Calculated properties

- the intermediate in the aqueous cleavage of the Ge-Si bond of GeH2(SiH3)-SiH3 (a cluster model of SiGe) by F⁻, 4 further explicit waters, etchant at 1 mol/L, direct path with no adduct; at this point: with the bond broken and a new group on the center: ωB97M-V/SMD//B3LYP-D4 intrinsic atomic orbital charge on the central Ge 0.66 e, intrinsic atomic orbital charge on the leaving Si -0.29 e
- second intermediate in the aqueous cleavage of the Ge-Ge bond of Ge(GeH3)(OH)2-GeH3 (a cluster model of germanium) by OH⁻, 1 further explicit water, etchant at 1 mol/L, associative path; at this point: with the bond broken and a new group on the center: ωB97M-V/SMD//B3LYP-D4 intrinsic atomic orbital charge on the central Ge 1.36 e, intrinsic atomic orbital charge on the leaving Ge -0.38 e
- second intermediate in the aqueous oxidation of the Ge-Si bond of GeH(SiH3)(OH)-SiH3 (a cluster model of SiGe) by H2O2 with HCl, 3 further explicit waters, etchant at 1 mol/L, its parts already together, multistep oxidation; at this point: with the bond broken and nothing in its place: ωB97M-V/SMD//B3LYP-D4 intrinsic atomic orbital charge on the central Ge 0.02 e, intrinsic atomic orbital charge on the leaving Si 1.01 e
- second transition state in the aqueous cleavage of the Ge-Ge bond of Ge(GeH3)2(OH)-GeH3 (a cluster model of germanium) by OH⁻ with N(CH3)4⁺, 3 further explicit waters, etchant at 1 mol/L, its parts already together, direct path with no adduct; at this point: H transfer: ωB97M-V/SMD//B3LYP-D4 intrinsic atomic orbital charge on the central Ge 0.89 e, intrinsic atomic orbital charge on the leaving Ge -0.07 e